With PET-MAD-S 1.6 (machine-learned potential), we obtain for Zn2Pb3S4Te in R3m (remark: without LO-TO splitting) a maximum zone-center phonon frequency (no LO-TO splitting) of 300 1/cm.
Calculations on CuPd2Pt3 in P-3m1 with PET-OMAD-S (machine-learned potential) (remark: without LO-TO splitting) yield a maximum zone-center phonon frequency (no LO-TO splitting) of 241 1/cm.